Simulation summary

Crystal & Symmetry & System & Theory & Remark & Result \\
\hline
C₆Al₂Cl₁₀N₂S₄ & P-1 & -1% uniaxial deformation along [001] & r2SCAN+D3(BJ) & doubtful & directionally averaged hole effective mass (harmonic mean) 2.804 m₀ \\
SbB3N4 & Cm & on the lattice of AlB3N4 & GFN1-xTB (tight binding) & doubtful: it relaxed to a cell whose proportions differ from the given one's by over 8% & directionally averaged hole effective mass (harmonic mean) 2.152 m₀; isotropic shear modulus μ (Hill approximation) 54.78 GPa; isotropic Young's modulus in the Voigt–Reuss–Hill (VRH) scheme 143.7 GPa; Voigt-Reuss-Hill Poisson ratio ν_VRH 0.311 \\
RbIF & I4/mmm & - & r²SCAN & - & directionally averaged hole effective mass (harmonic mean) 1.194 m₀ \\
ZnInGaSe₂Te₂ & C2 & - & PBEsol & - & directionally averaged hole effective mass (harmonic mean) 0.191 m₀; isotropic shear modulus μ (Hill approximation) 19.23 GPa; isotropic Young's modulus in the Voigt–Reuss–Hill (VRH) scheme 48.66 GPa; Voigt-Reuss-Hill Poisson ratio ν_VRH 0.265; aggregate compressional wave velocity VP 3.297 km s⁻¹ \\
Ba5P4 & Cmce & - & r²SCAN & - & directionally averaged hole effective mass (harmonic mean) 0.737 m₀ \\
NaTlO & Pmmn & - & PBEsol & - & directionally averaged hole effective mass (harmonic mean) 0.714 m₀; isotropic shear modulus μ (Hill approximation) 13.20 GPa; isotropic Young's modulus in the Voigt–Reuss–Hill (VRH) scheme 34.12 GPa; Voigt-Reuss-Hill Poisson ratio ν_VRH 0.292; aggregate compressional wave velocity VP 2.549 km s⁻¹ \\
ZnInPS & R3m & - & r²SCAN & - & directionally averaged hole effective mass (harmonic mean) 0.251 m₀; isotropic shear modulus μ (Hill approximation) 32.77 GPa; isotropic Young's modulus in the Voigt–Reuss–Hill (VRH) scheme 84.95 GPa; single-crystal elastic constant C11 119.7 GPa; single-crystal elastic constant C12 46.63 GPa \\
Al₆P₄SbAs & C222 & - & r²SCAN & - & directionally averaged hole effective mass (harmonic mean) 0.319 m₀; isotropic shear modulus μ (Hill approximation) 46.30 GPa; isotropic Young's modulus in the Voigt–Reuss–Hill (VRH) scheme 116.6 GPa; Voigt-Reuss-Hill Poisson ratio ν_VRH 0.259; Vickers hardness (empirical model) 6.991 GPa \\
ordered Ga₀.₈Al₀.₂P & R3m & - & LDA & - & directionally averaged hole effective mass (harmonic mean) 0.213 m₀ \\
ordered CaS₀.₈Se₀.₂ & C2/m & - & LDA & - & directionally averaged hole effective mass (harmonic mean) 0.494 m₀ \\
ordered W₀.₅Mo₀.₅O₃ & Cmmm & - & TPSS & doubtful: the gap is so narrow that the bands may be inverted & directionally averaged hole effective mass (harmonic mean) 1.942 m₀ \\
Pb₃CdSSe₃ & Imm2 & +2% uniaxial deformation along [100] & r2SCAN+rVV10 & - & directionally averaged hole effective mass (harmonic mean) 0.245 m₀; E(ε) − E(0) 2.136 meV atom⁻¹; σ (uniaxial, tension positive) 1.270 GPa \\
K₂O & P4₂/mnm & - & WC & doubtful & directionally averaged hole effective mass (harmonic mean) 3.808 m₀ \\
monoclinic In₂Ge₂O₇ & - & +1.5% shear deformation between [001] and [010] & r²SCAN & - & directionally averaged hole effective mass (harmonic mean) 1.358 m₀; E(ε) − E(0) 0.612 meV atom⁻¹; τ 1.006 GPa \\
As₂Se₃ & C2/m & at p = 1.5 GPa & GLLB-SC & doubtful & directionally averaged hole effective mass (harmonic mean) 0.348 m₀ \\
CH₇Ga₃O & P-1 & - & rVV10 & doubtful & directionally averaged hole effective mass (harmonic mean) 0.832 m₀ \\
PbClI & Pnma & - & LDA (VWN) & doubtful & directionally averaged hole effective mass (harmonic mean) 1.623 m₀ \\
Li2ScInS4 & P2221 & - & r²SCAN & doubtful & directionally averaged hole effective mass (harmonic mean) 1.515 m₀ \\
LaYAl₂O₆ & Imm2 & at p = 3 GPa & r²SCAN & doubtful & directionally averaged hole effective mass (harmonic mean) 1.061 m₀ \\
Ca₃GeO₅ & P-43m & (001)-plane biaxial strain: -0.5% & r²SCAN & doubtful & directionally averaged hole effective mass (harmonic mean) 2.092 m₀ \\
m-HfO₂ & - & (001)-plane biaxial strain: -0.75% & PBEsol & doubtful & directionally averaged hole effective mass (harmonic mean) 2.777 m₀ \\
Pb₂ZnS₂Se & Cmc2₁ & (001)-plane biaxial strain: -0.5% & PBEsol & - & directionally averaged hole effective mass (harmonic mean) 0.891 m₀; E(ε) − E(0) 0.402 meV atom⁻¹; mean biaxial stress (tension positive) -0.397 GPa \\
KInBr₃ & R3 & in the KInCl₃ lattice & PBEsol & - & directionally averaged hole effective mass (harmonic mean) 0.699 m₀ \\
C₇H₅IO₂ & P2₁ & at p = 4.5 GPa & r2SCAN+D3(BJ) & - & directionally averaged hole effective mass (harmonic mean) 1.136 m₀ \\